formula, space group, functional, frequency of the lowest Γ-point optical mode (negative values denote imaginary frequencies) [cm-1]
MgHgCdS3, Imm2, DFT-PBEsol, 34.75